Computed values

the gas-phase dissociative ionization e⁻ + Si(NMe2)3(OEt) → Si(NMe2)3 + OEt⁺ (rearranged) + 2 e⁻ was studied in ωB97M-V//ωB97X-D3(BJ) (remark: not checked against measurements), where its thermochemical threshold at 0 K equals 11.51 eV.

the gas-phase dissociative ionization e⁻ + HfMeCl → HfMe + Cl⁺ + 2 e⁻ was studied in PBE0-D3(BJ)//ωB97X-D3(BJ) (remark: not checked against measurements), where its thermochemical threshold at 0 K equals 18.17 eV.